Calculated properties

- Na2CsRbSeS (space group Imm2): EV93 average electron effective mass 0.31 m0